Calculated properties

| compound | symmetry | system | theory | result |
|---|---|---|---|---|
| monoclinic KO4TaTl2 | Cm | under biaxial strain of -0.5% in the (001) plane | r2SCAN meta-GGA | d_max from K to its first coordination shell 2.746 angstrom; lattice strain Δd/d_0 of the (001) planes 0.275 % |
| orthorhombic As2Ga5PSb2 | Imm2 | - | PET-OMat-S (machine-learned potential) | E_form -0.23 eV atom⁻¹ |
| orthorhombic AgCu4Li5 | Cmmm | - | HISS | near-Fermi-level density of states (DOS, window half-width ≈ 0.2 eV) 0.260 states/eV per atom |
| hexagonal Al2GaNiSr2 | P-6m2 | - | DFT (PBEsol) | E_form -0.24 eV atom⁻¹ |
| tetragonal Au2Cd2La | I4/mmm | - | PET-OMat-S (machine-learned potential) | lowest ω_opt(Γ) (< 0 if imaginary) 44.59 1/cm |
| AlPSnS | P3m1 | - | vdW-DF3-opt1 | lowest ω_opt(Γ) (< 0 if imaginary) 68.50 1/cm |
| rhombohedral tantalum(IV) selenide (TaSe2) | R-3m | -2.25% uniaxial deformation along [11-20] | rSCAN | near-Fermi-level density of states (DOS, window half-width ≈ 0.2 eV) 0.511 states/eV per atom; mean Fermi speed 5.262 10⁵ m/s |
| wurtzite aluminum monophosphide | P63mc | under biaxial strain of +1% in the (0001) plane | DFT-LDA | volume per atom 20.3 Å^3/atom |